First-principles data

* one Na atom on unsupported 1H-MoS2 monolayer at 6% biaxial tensile strain with a closest pair of S vacancies split between the two faces: RPBE on r2SCAN+rVV10 geometries (remark: not checked against measurements; the highest hop lies on one face, not in the crossing) E_b for penetration through the sheet, from the landing site 1.62 eV
* cyclo[CCHCHCHCHCH] adsorbed on Si-terminated tetragonal WSi2(112) precovered with 14.5 Si per nm², cell cross-section 1.24 nm^2: optB88-vdW//rev-vdW-DF2 (remark: the same calculation in rev-vdW-DF2 missed its lab check on clean surfaces; the surface itself rearranges; the layer rearranges into a lower form than its reference; the search may have missed a lower arrangement of the layer) E_form using CH4 gas and H2 gas as references 5.41 eV, adsorption energy penalty vs. the clean surface (positive = weaker binding) -0.08 eV
* a-InGaO (In:Ga = 1:2), Ga atom (bonded to 4 O; 3.83 Å from the defect) at an O vacancy holding one H (charge +1; as H on metal; the missing O was bonded to 1 In and 2 Ga; nearest metals Ga at 1.9 Å, In at 2.3 Å, Ga at 2.5 Å, Ga at 2.8 Å and Ga at 3.5 Å): r²SCAN (remark: such values missed their lab check; a learned potential made the glass) ⁷¹Ga quadrupolar coupling constant C_Q 20.2 MHz, asymmetry parameter η of the electric field gradient tensor 0.71
* a-In–Ga–Zn–O with cation ratio In:Ga:Zn = 1:1:2, 11 non-hydroxyl O atoms (those within 4 Å of the defect) at interstitial H (charge +1; as a hydroxyl; nearest metals Zn at 2.4 Å, Zn at 2.6 Å, Ga at 2.6 Å, In at 2.8 Å and Ga at 2.8 Å): r²SCAN (remark: not checked against measurements; a learned potential made the glass; without the cell's charged background, about 0.2 eV higher per unit of positive charge) mean O 1s binding energy shift in the initial-state approximation, relative to the same atoms without the defect 0.22 eV
* Ru (ruthenium) (space group #194), free-standing (11-20) slab, 0.68 nm thick,, 5-atomic-layer slab, ordered O adsorption on the top side at a coverage of 5 × 10¹⁴ atoms/cm²: RPBE on rescaled r2SCAN geometries (remark: this method missed its lab check on elements' work functions) mean work function φ (upper and lower surfaces) 4.43 eV
* rhombohedral lanthanum aluminate (space group #167), hafnium substituting for aluminum complexed with nitrogen substituting for oxygen, C1-symmetric defect with net charge 0: HSE06 at r2SCAN's lattice (remark: the structure changed as it relaxed) bond length r(N–Al) in the defect centre 1.861 Å
* the reaction Ir(CH2CHCH2)(CO)3* → Ir(CH2CCH2)(CO)3* + H* on Ir(211) precovered with 5.5 H per nm², 1.82 nm² cell: r2SCAN+rVV10//rev-vdW-DF2 (remark: the same calculation in rev-vdW-DF2 missed its lab check on clean surfaces' barriers) E_a,app (from the gas-phase reactant) -3.57 eV, change in transition-state energy from the clean surface, with both energies relative to the gas 1.13 eV
* polar o-HfO2 with 18.8% of the cations replaced by Eu and 4.69% of the O sites left vacant as compensation, fully relaxed, single Hf26Eu6O61 SQS: HSE (remark: not checked against measurements; the polar phase is strongly distorted; a more distorted form of the stress-free polar phase is lower; 4f levels left out) calculated electronic band gap (counting any defect levels) 5.59 eV
* ScF3(100) (5-fold-coordinated site), reaction Sc(NMe3)* + NMe3(g) → Sc(NMe3)2* at a top Sc atom (originally bonded to 5 F), 1.62 nm^2 surface supercell: RPBE//r2SCAN+rVV10 (remark: not checked against measurements; a state may be metastable; includes a rearrangement of the surface) ΔE_uptake of the ligand 2.22 eV
* a single Ta adatom on Al(111) under 1.5% of biaxial tension: r2SCAN+rVV10 (remark: this method missed its lab check on metal adatoms; the adatom is metastable, as it's lower once it enters or rearranges the surface) adatom adsorption energy, E_ads = E(slab+atom) − E(slab) − E(atom) -4.313 eV
* clean Cu(100) surface, Hf atom (bonded to 4 Cl, and to 5 Cu of the surface) of intact adsorbed HfCl4, 0.99 nm⁻² coverage: r2SCAN on r2SCAN+rVV10 geometries ground-state q_Bader(Hf) 2.08 e, Bader atomic charge q(Hf) in the core-hole final state, hole charge counted 1.74 e, Bader electrons gained by the adsorbate upon core-hole creation (overestimates the charge transfer) 1.15
* 2H-WSe2 (P63/mmc) with a substitutional Sn_W density of 6.7×10²⁰ cm⁻³ (4.17% of the W sublattice), layered bulk crystal, neutral dopants repeated periodically, lattice constants of the undoped crystal (r2SCAN+rVV10), site symmetry -6m2, SOC excluded: LAK on r2SCAN+rVV10 geometries (remark: not checked against measurements; another form is close in energy, and other methods may prefer it) doping-induced shift of the lowest level of the split conduction band edge (minority spin) -0.094 eV, spectral weight of the lowest level of the split conduction band edge (minority spin) 29 %, ΔE_CBM (doped − undoped, 2nd-lowest sublevel, minority spin) 0.037 eV, host CBM character of the second-lowest CBM-derived minority-spin level 34 %, minority-spin shift of the third-lowest conduction-band-edge sublevel upon doping 0.288 eV, third-lowest split CB-edge level spectral weight, minority spin 15 %